Computed values

uncovered (100) face of copper, surface Cu atom (bonded to 8 Cu, and to N of the adsorbate; 0.1 Å above the adsorbate-free surface's top heavy atom) beside intact adsorbed NH3, surface coverage 0.99 nm⁻² | RPBE ΔSCF on r2SCAN+rVV10 geometries | EB(Cu 2p3/2) (EF = 0, calibrated to one experimental line): 932.42 eV | Cu 2p3/2 core-level shift with respect to the substrate line: -0.39 eV
an adlayer of CH3O on Al-terminated Ni2Al3(10-11), 1.21 nm² cell | rev-vdW-DF2 (remark: the surface itself rearranges; at best metastable in rev-vdW-DF2; the program warned about an electronic state; may be far too high, as forms that rebuild the surface were set aside) | work function at a coverage of 12.4 per nm²: 2.15 eV | average Bader charge per adsorbate at a coverage of 12.4 nm⁻²: -0.92 e
otherwise clean InAs(110) surface, reaction H* → H(g) (desorption of a radical) at a surface In atom, with a bare neighbouring As atom, 1.57 nm² surface cell | HSE06-D3(BJ)//r2SCAN+rVV10 (remark: not checked against measurements) | desorption energy, ΔE_des: 1.28 eV
a-InGaZnO (In:Ga:Zn = 5:1:3), hydroxyl's H at interstitial H (charge -1; with two electrons trapped on metals) | LAK on r2SCAN geometries (remark: such values missed their lab check, which had only other elements; a learned potential made the glass; most sites may ionize in a larger cell; some sites aren't minima in HSE06; most sites include a lasting rearrangement of the glass; most sites are probably less stable than at charge +1) | mean abs(C_Q) for ²H over 26 sites: 0.208 MHz | min abs(C_Q) for ²H over 26 sites: 0.052 MHz | max. absolute ²H QCC (C_Q, 26 sites): 0.300 MHz | standard deviation (1σ) of the magnitude of the ²H quadrupolar coupling constant C_Q over 26 sites: 0.063 MHz | mean abs(C_Q) for ²H over the 10 sites whose O is coordinated to 2 In + 1 Zn: 0.210 MHz | magnitude of the ²H quadrupole coupling constant C_Q (e²qQ/h), mean of 4 sites whose O bonds to 3 In: 0.226 MHz
amorphous InGaO_x (In/Ga = 1/2), O atom (bonded to 3 Ga; 3.20 Å from the defect) at interstitial H (charge -1; as a hydroxyl; nearest metals Ga at 2.5 Å, Ga at 2.5 Å, Ga at 2.5 Å, Ga at 2.6 Å and In at 2.8 Å) | HSE06 on r2SCAN geometries (remark: such values missed their lab check; a learned potential made the glass; metals trap two of the electrons, and in HSE06 such forms are almost never as stable as charge +1; includes a lasting rearrangement of the glass) | C_Q(¹⁷O): 7.26 MHz
the reaction SiH2Cl2* → SiHCl2* + H* on Sc/Si-terminated ScSi(010) (axes c < a < b) | r2SCAN+rVV10//rev-vdW-DF2 (remark: the same calculation in rev-vdW-DF2 missed its lab check; a much lower path may exist; it probably has a faster way to split; DFT didn't follow the whole path; a reactant or product has no intact minimum) | transition-state energy relative to the adsorbed reactant: 1.72 eV | ETS − E(gas-phase reactant): -0.66 eV
α-cristobalite SiO₂(101) with 4.9 Q³ silanols/nm², C atom (in CH3Cl3W; bonded to 3 H and W) of the adsorbed product of the step O-WCl4* + AlMe3 → O-WMeCl3* + AlMe2Cl (earlier: WCl5 binds at O-H and loses Cl as HCl), surface coverage 0.61 nm⁻² | r2SCAN+rVV10 (remark: the product may have lower forms) | minimum bond distance r_min(C–H): 1.09 Å | largest bonded C–H distance: 1.10 Å | internuclear distance of the carbon-tungsten bond: 2.08 Å | vertical distance above the highest heavy atom of the adsorbate-free surface: 2.6 Å
GaN(10-10), with one OH on each top Ga and one H on each top N, after replacing 1.0 OH per nm² by F, 0.99 nm² cell | r2SCAN+rVV10 | initial mean Bader charge of surface Ga later bonded to 1 added F: 1.75 e | post-modification mean Bader charge of surface Ga bound to 1 added F: 1.79 e | initial mean bond distance to back-bonded N neighbours, intact bonds, for surface Ga that takes up 1 added F: 1.946 Å | mean bond distance from surface Ga carrying 1 added F to its back-bonded N neighbours, intact bonds, after modification: 1.932 Å
the aqueous equilibrium [Co(C2H4NO2)(H2O)4]²⁺ ⇌ [Co(C2H4NO2)(OH)(H2O)3]⁺ + H⁺, ligand, in any protonation state: glycinate | PBE0-D3(BJ)/SMD//B3LYP-D4 with 12 explicit outer waters (remark: the same calculation in ωB97M-V/SMD missed its lab check; the method's mean absolute error on like measurements is 2.2 log units) | pKa (25 °C): 6.0
La-doped polar orthorhombic Hf₀.₂₅Zr₀.₇₅O₂ (Pca2₁) with La on 12.5% of cation sites and charge-compensating vacancies on 3.12% of O sites, no applied stress, one SQS realization with cell contents Zr₂₁Hf₇La₄O₆₂ | DFT-r2SCAN (remark: not checked against measurements; the polar phase is strongly distorted) | tr(ε∞)/3: 4.85
Mo((CH3)3CN)2(N(CH3)2)2 adsorbed on Si-terminated Mo3Si(110) | rev-vdW-DF2 | longest C-C bond length in the adsorbate: 1.54 Å
β-Si₃N₄, silicon–magnesium defect pair (Si_{N}–Mg_{Si}), N sublattice position coordinated by 3 Si atoms, mean separation 1.73 Å, total spin magnetization 1 μB (charge state 0), 0 μB (charge state -1), metastable state of the 0 defect | DD-r2SCAN (remark: it has rearranged away from the named sites; such values missed their lab check) | vertical optical emission energy, conduction band to defect, charge 0 before capture: 1.78 eV | optical ionization energy (vertical) for electron detrapping from charge -1: 3.94 eV | vertical emission energy for radiative hole capture at charge state -1: 3.01 eV | vertical absorption energy for exciting a valence band electron to the defect at charge 0: 5.17 eV
N–O bond scission of NO* to N* + O* over Rh(100) | harmonic transition-state theory on rev-vdW-DF2 (remark: this method missed its lab check on barriers) | log₁₀ of the forward rate constant kf (s⁻¹) at 200 °C: 7.5 | log₁₀ of the forward rate constant kf (s⁻¹) at 300 °C: 8.3 | log₁₀ of the forward rate constant kf (s⁻¹) at 400 °C: 8.9 | log10 of the reverse rate coefficient in s⁻¹ per surface site at 300 °C, for unit coverages of the reacting species: -0.6
unpassivated W(110) surface, reaction Et* + H* → C2H6 (ligand's removal by adsorbed hydrogen; following C2H6 → Et* + H*), 1.13 nm² surface cell | RPBE//r2SCAN+rVV10 (remark: not checked against measurements) | reaction energy including product desorption: 0.08 eV | pre-desorption reaction energy (to adsorbed products): 0.34 eV | ΔE_des of the gaseous product: -0.25 eV
the reaction CH3OH* → CH3* + OH* on Ir(211) precovered with 12.8 F per nm², 1.09 nm² cell | harmonic transition-state theory on rev-vdW-DF2 (remark: this method missed its lab check on clean surfaces' barriers; the barrier may be far too high, as the path may not begin at the reactant's lowest pose) | log₁₀ of the forward rate constant kf (s⁻¹) at 200 °C: -5.9 | log₁₀ of the forward rate constant kf (s⁻¹) at 300 °C: -2.6 | log₁₀ of the forward rate constant kf (s⁻¹) at 400 °C: -0.2
3C-SiC (F-43m, No. 216), iron atom occupying a silicon lattice site (Fe_{Si}), 3C polytype, charge -1, spin 5/2, about Td symmetry, nucleus: Fe with 4 C at 2.00 to 2.01 Å, part of the defect and with the most spin | PBEsol on HSE06 geometries (remark: transition-metal guests' couplings missed their lab check; the orbital term is left out, and may be large) | isotropic component of the ⁵⁷Fe A tensor: -7.02 MHz | iron-57 axial hyperfine constant (A∥ − A_iso)/2: 0.00 MHz
clean zb ZnS(110) slab, etch step CCl4(g) → CCl3 (near the surface, with no covalent bond to it) + Cl (on 1 Zn), where the CCl3 is held as a cation (CCl4 breaking its C-Cl bond), 1.22 nm² surface cell | RPBE//r2SCAN+rVV10 (remark: not checked against measurements; the saddle may be that of another motion) | intrinsic activation energy (relative to the adsorbed reactant): 0.95 eV | ETS relative to the separated reactants: 1.35 eV | reverse reaction barrier: 0.04 eV | highest overall barrier between any state and a later state on the energy profile: 1.35 eV
substitutional N on the O site in amorphous Ga-Zn-O (Ga:Zn = 1:2), averaged over sites | HISS (remark: a learned potential made the glass; not checked against measurements, and a related check on crystals missed; a single hole may be bound too weakly) | (+/0) thermodynamic transition level below the conduction band edge: 1.89 eV | (0/−) thermodynamic transition level below the conduction band edge: 1.41 eV | (+/0) thermodynamic transition level above the valence band edge: 1.78 eV | (0/−) thermodynamic transition level above the valence band edge: 2.26 eV
gaseous InH(NEtMe), name: (ethylmethylamido)hydridoindium | binary-encounter-Bethe (BEB) theory on G0W0 levels//ωB97X-D3(BJ) (remark: not checked against measurements) | total ionization cross section at an incident electron energy of 8 eV: 0.0657 Å² | total ionization cross section at an incident electron energy of 10 eV: 0.782 Å² | total ionization cross section at an incident electron energy of 12 eV: 1.60 Å² | total ionization cross section at an incident electron energy of 15 eV: 3.42 Å² | total ionization cross section at an incident electron energy of 20 eV: 7.03 Å² | total ionization cross section at an incident electron energy of 30 eV: 12.1 Å²
rutile TiO₂ (P4₂/mnm, No. 136), hydrogen–aluminum defect pair (Hᵢ–Al_{Ti}), charge +1, spin 1/2, about C1 symmetry, nucleus: Ti with 6 O at 1.83 to 2.16 Å, 2.14 Å from the atom with the most spin | r2SCAN on HSE06 geometries | nuclear quadrupole coupling constant CQ of ⁴⁷Ti: 18.7 MHz | net unpaired spin inside the atomic Voronoi polyhedron: -0.018 electrons
a shorted capacitor of polar (Pca21) Hf0.5Zr0.5O2 (111) between Rh(111) electrodes, 6 cation planes thick, ordered alloy, fcc Rh strained to fit the film, abrupt single-domain model, polarization counted from cubic fluorite, with 1/2 O removed and 1/2 N added for each outermost cation at its top interface, polarized away from the top interface | r2SCAN+rVV10 (remark: not checked against measurements) | Pz(mid-film structure) − Pz(cubic fluorite) at zero field: 34.5 μC/cm² | electric displacement at the centre of the film: 35.6 μC/cm² | perpendicular strain ε⊥ at the centre of the film, measured from bulk with the same in-plane lattice: -0.1 % | bulk ⟨Δz⟩ (mean out-of-plane polar cation–anion offset): 0.17 Å
orthorhombic MoN (Pnma, No. 62), vacancy-mediated calcium diffusion, substituting for Mo, with an Mo vacancy partner, cell setting b < c < a | optB86b-vdW on r2SCAN geometries (remark: not checked against measurements; the perfect host can distort, which makes this less sure; a structure wasn't relaxed in its final electronic state) | solute–vacancy binding energy (positive = attractive): 0.55 eV
pristine (10-10) face of AlN, ordered monolayer of the carboxylic acid C13H23F3O2 (R-COOH → RCOO* + H*, R = 12,12,12-trifluorododecyl, H* on a surface anion), areal density 2.59 nm⁻², 2-molecule supercell | rev-vdW-DF2 (remark: not checked against measurements) | reaction energy per molecule relative to the uncoated surface and gas-phase molecules (negative = favorable): -5.40 eV | area-normalised energy of reaction between the uncoated substrate and the vapour (negative when exothermic): -14.0 eV/nm²
baddeleyite (ZrO₂), interstitial nitrogen (Nᵢ), overall spin moment 0 μB when the defect charge is -1, 1 μB when it is -2 | DFT-HSE06 (remark: a lower electronic state was found; one charge is never the lowest (negative U); such values missed their lab check) | reorganization energy in charge state -1, from the optimized geometry of charge state -2: 3.29 eV
am-Ga₂O₃, Ga atom (with a share of the trapped electrons; neighbours O at 1.89, 1.90 and 1.90 Å; nearest metal Ga at 2.44 Å; 3.6 Å from the defect) at interstitial H (charge -1; as a hydroxyl; nearest metals Ga at 2.4 Å, Ga at 2.5 Å, Ga at 2.6 Å, Ga at 2.6 Å and Ga at 2.9 Å) | DFT-r2SCAN (remark: such values missed their lab check; a learned potential made the glass; metals trap two of the electrons; includes a lasting rearrangement of the glass) | ⁷¹Ga NMR quadrupolar coupling parameter C_Q: -27.6 MHz | η (EFG): 0.38
gaseous B(NHtBu)2, name: bis(tert-butylamido)boron | ωB97M-V//ωB97X-D3(BJ) (remark: not checked against measurements) | adiabatic ionization energy (AIE): 4.66 eV
zinc-blende Si₀.₅Ge₀.₅ (F-43m, No. 216), oxygen–vacancy defect pair (Oᵢ–V_{Si}), ordered compound, not a random alloy, M_tot(q = 0) = 0 μB, M_tot(q = -1) = 1 μB | DFT-r2SCAN (remark: the same atoms are lower as another defect; such values missed their lab check) | emission linewidth at 0 K for electron capture by the 0 charge state: 0.09 eV | full width at half maximum of the emission band at 0 K for hole capture at charge -1: 0.07 eV
an extra La atom in densified amorphous SiO2, charge 0, mean over cells' lowest sites | r2SCAN+rVV10 on r2SCAN geometries (remark: not checked against measurements; the glass is a bond-switching model) | incorporation energy with respect to bulk La: -0.19 eV | solution energy relative to a free La atom: -4.40 eV
sublimation of CdI₂, P3m1, layered, Z(primitive) = 13 | r2SCAN+rVV10//rev-vdW-DF2 (remark: the same calculation in rev-vdW-DF2 missed its lab check on differences between like compounds) | electronic sublimation energy (no vibrational corrections): 154.2 kJ mol⁻¹ | estimated sublimation enthalpy ΔH_sub at 298 K (static ΔE_sub − 2RT): 149.3 kJ mol⁻¹
monoclinic HfO₂, hydrogen–tantalum defect pair (Hᵢ–Ta_{Hf}), charge -1, C1 symmetry, local vibrational mode: the highest of 3, mainly a stretch of Ta-H | PBEsol at r2SCAN's lattice | ω_harm: 1659 cm^-1
a-InGaZnO (In:Ga:Zn = 3:2:1), O atom (bonded to 3 In and 1 Zn; 3.37 Å from the defect) at interstitial H (charge -1; as a hydroxyl; nearest metals Ga at 2.4 Å, In at 2.8 Å, Zn at 2.9 Å, Zn at 3.0 Å and Ga at 3.6 Å) | DFT-r2SCAN (remark: such values missed their lab check; a learned potential made the glass; it may ionize in a larger cell; metals trap two of the electrons, and in HSE06 such forms are almost never as stable as charge +1; includes a lasting rearrangement of the glass) | C_Q(¹⁷O): -2.63 MHz | η (EFG): 0.53
bare Ru(0001), surface Ru atom (bonded to 9 Ru, and to C and Zr of the adsorbate; 0.2 Å above the adsorbate-free surface's top heavy atom) beside intact adsorbed ZrCp(NMe2)3, coverage 0.99 per nm² | PBEsol ΔSCF on r2SCAN+rVV10 geometries (remark: its lab check passed, but had no case like this; partly dissociated, with a bond stretched by over 18%) | EB(Ru 3d5/2) (EF = 0, calibrated to one experimental line): 279.71 eV | Ru 3d5/2 core-level shift with respect to the substrate line: -0.29 eV